Crystal & Space group & System & Method & Remark & Result & observed \\
\hline
ordered Hf$_{0.5}$Ti$_{0.5}$Si & P2$_1$/m & - & DFT-PBEsol & - & DOS within ~0.2 eV of E$_F$ 0.274 states/eV per atom & - \\
MoPtSi & I4mm & with the lattice vectors of MoGeSi & WC & - & DOS within ~0.2 eV of E$_F$ 0.851 states/eV per atom; average electron speed at the Fermi level 3.933 10⁵ m/s & - \\
Mn & Fm$\bar{3}$m & at 6 gigapascals & rSCAN & doubtful & DOS within ~0.2 eV of E$_F$ 1.356 states/eV per atom; average electron speed at the Fermi level 4.213 10⁵ m/s & - \\
Cu$_4$NaS$_3$ & P4/mmm & - & DFT-PBE & - & DOS within ~0.2 eV of E$_F$ 0.428 states/eV per atom & - \\
D022 Mn3Ga & I4/mmm & - & DFT (LDA) & - & DOS within ~0.2 eV of E$_F$ 1.250 states/eV per atom; average electron speed at the Fermi level 2.203 10⁵ m/s; degree of spin polarisation around E$_F$ -14.92 %; maximum local spin moment 1.669 Bohr magnetons & ordered moment = 3.29 μB (D0_22, for Mn, 2b site, total magnitude, tilted 21 deg from c-axis, neutron diffraction) \\
C$_2$MoSi & P6$_3$mc & - & optB88-vdW & - & DOS within ~0.2 eV of E$_F$ 0.344 states/eV per atom & - \\
Co$_3$GePtSi$_3$ & R3 & ε$_{biax}$ = +2.4% in the (0001) plane & RPBE & - & DOS within ~0.2 eV of E$_F$ 0.480 states/eV per atom & - \\
GaGe$_2$SbTe$_5$ & P3m1 & ε$_{biax}$ = +1% in the (0001) plane & r2SCAN+rVV10 & doubtful & DOS within ~0.2 eV of E$_F$ 0.189 states/eV per atom & - \\
beta-Sn & I41/amd & -1.6% uniaxial strain along [110] & DFT-PBEsol & - & DOS within ~0.2 eV of E$_F$ 0.466 states/eV per atom; average electron speed at the Fermi level 13.00 10⁵ m/s; ΔE vs. the undeformed cell 1.581 meV atom⁻¹; stress along the uniaxial loading direction (positive for tension) -1.176 GPa & - \\
Al$_2$CoRu & P4/mmm & - & DFT-PBE & - & DOS within ~0.2 eV of E$_F$ 0.554 states/eV per atom; average electron speed at the Fermi level 3.966 10⁵ m/s; VRH shear modulus G 109.6 GPa; Hill Young's modulus E$_H$ 275.4 GPa; single-crystal elastic constant C11 301.6 GPa; single-crystal elastic constant C12 124.2 GPa & - \\
NiPdSi$_2$ & Pmn2$_1$ & - & DFT-PBE & - & DOS within ~0.2 eV of E$_F$ 0.248 states/eV per atom & - \\
GeMnRh & P$\bar{6}$2m & - & DFT (LDA) & - & DOS within ~0.2 eV of E$_F$ 0.664 states/eV per atom; degree of spin polarisation around E$_F$ -43.80 %; maximum local spin moment 3.342 Bohr magnetons & - \\